{"compound": "Σ41 (338)[1-10] symmetric tilt grain boundary in bcc Nb", "method": "r2SCAN", "shortest Nb-Nb distance [Å]": 2.47}